Simulation summary

1. orthorhombic strontium digermanide, neutral Ge vacancy defect (Vac_{Ge}) (site 1 of 3), supercell of 24 atoms, under germanium-rich conditions: HSE06 (remark: doubtful: the cells may be in different spin or electronic states, so their differences needn't come from the stated change) defect formation energy 1.4 eV
2. ordered Hf0.75Zr0.25S0.5Se1.5 [P3m1], neutral Se vacancy defect (Vac_{Se}) (site 6 of 6), 36-atom cell, chemical potentials of the pure elements: MACE-MPA-0+D3(BJ) (machine-learned potential) defect formation energy 2.6 eV
3. CsRbAuP [P21/m], neutral P vacancy defect (Vac_{P}), 32-atom cell, chemical potentials of the pure elements: HSE06 (remark: doubtful: it includes the strain energy of another functional's geometry) defect formation energy 2.9 eV
4. HfPtNiZn [F-43m], neutral Pt vacancy, 32-atom cell, from the pure elements: r2SCAN+SOC defect formation energy 2.2 eV
5. Han purple [I4/mmm], neutral Cu-on-Si antisite (Cu_{Si}), 40-atom cell, chemical potentials of the pure elements: HSE06 (remark: doubtful: it includes the strain energy of another functional's geometry) defect formation energy 9.9 eV
6. Sc3In2GaN6 [P-3m1], neutral Sc vacancy defect (Vac_{Sc}) (site 2 of 2), 36-atom cell, chemical potentials of the pure elements: r2SCAN defect formation energy 10.2 eV
7. IrZnGa [P-62m], neutral Ga vacancy defect (Vac_{Ga}), 27-atom cell, chemical potentials of the pure elements: optPBE-vdW (remark: doubtful: it includes the strain energy of another functional's geometry) defect formation energy 1.4 eV
8. In7P2As4Sb [P1], neutral As vacancy (site 3 of 4), 42-atom cell, from the pure elements: r2SCAN (remark: doubtful) defect formation energy 2.9 eV